Calculated properties

Crystal & Symmetry & Case & Theory & Remark & Result \\
\hline
ruthenium diboride & Pmmn & palladium-for-ruthenium substitution, substituted fraction x = 1/16 & DFT (r2SCAN) & - & energy of substitution 2.46 eV \\
Zr2CrB2 & P4/mbm & V substituting for Zr, 1 in 12 & DFT-PBE & not the ground state; doubtful & total spin moment per cell 3.861 Bohr magnetons \\